Computed values

crystal & case & method & ¹⁷O A_iso [MHz] & axial component of the ¹⁷O hyperfine tensor, (A∥ − A_iso)/2 [MHz] & site spin magnetisation (Voronoi-cell integration) [electrons] \\
\hline
α-Al₂O₃ & nitrogen–copper complex (N_{O}–Cuᵢ), charge +3, spin 3/2, about C1 symmetry, nucleus: O with 4 Al at 1.90 to 2.13 Å and 1 Cu at 1.92 Å, 2.74 Å from the atom with the most spin, mean of 2 alike & DD-PBE0 on HSE06 geometries & -14.0 & -8.96 & 0.139 \\